DFT-r2SCAN predicts that a niobium substitutional on zirconium (Nb_Zr) in ZrTiCoSi2 (I-4m2) (1 of 5 replaced) has a density of states within about 0.4 eV of the Fermi level of 0.596 states/eV per atom, a spin polarisation near the Fermi level of 29.49 %, a net spin moment of the cell of 8.808 μB and a largest spin moment on one atom of 1.306 μB.
DFT (LDA) gives ordered Sn0.5Ge0.5 (F-43m) a density of states within about 0.4 eV of the Fermi level of 0.078 states/eV per atom.
DFT (LDA) gives Ga substituting for Pb (8-fold site) in shandite-type Ni3Pb2Se2 (R-3m) (25% Ga) (remark: doubtful) a density of states within about 0.4 eV of the Fermi level of 0.565 states/eV per atom, a net spin moment of the cell of 0.000 μB and a largest spin moment on one atom of 0.000 μB.
DFT (LDA) gives a neutral lanthanum-site vacancy (V_La) in LaCo2Ge (R-3m) (32-site supercell) a density of states within about 0.4 eV of the Fermi level of 1.051 states/eV per atom.
PBE+D3(BJ) predicts that an antimony substitutional on tungsten (Sb_W) in NbWO4 (P-6m2) ((0001)-oriented, in-plane biaxial strain of +1.5%, 1 of 4 sites doped) (remark: doubtful) has a density of states within about 0.4 eV of the Fermi level of 0.447 states/eV per atom.
DFT-PBEsol gives an oxygen substitutional on phosphorus (O_P) in NbAsP (C2/m) (1 of 12 replaced) a density of states within about 0.4 eV of the Fermi level of 0.215 states/eV per atom.
DFT-r2SCAN predicts that a neutral native carbon interstitial (C_i) in Hf5C4N (R-3m) (30-site supercell) has a density of states within about 0.4 eV of the Fermi level of 0.189 states/eV per atom.
DFT-r2SCAN predicts that NbTiC2 (P4/mmm) has a density of states within about 0.4 eV of the Fermi level of 0.297 states/eV per atom.